Computed values

Calculations on substitutional Hf on the Ti site in AlAgCoTi (P4mm) (1-in-8 doping, with -3.6% equibiaxial strain parallel to (001)) with PET-OMat-S (machine-learned potential) yield a substitution energy of 0.25 eV.
Calculations on the TlYGe (010) surface (Cmcm) (20.7 Å slab) with revPBE (remark: doubtful) yield a density of states within about 0.2 eV of the Fermi level of 0.497 states/eV per atom.
With DFT (PBEsol), we obtain for ScAlN2 (P4/mmm) a volume of 9.9 Å³ per atom.
With DFT-LDA, we obtain for Rh3Co2Ni (R32) a magnetic moment of 0.88 μB per atom.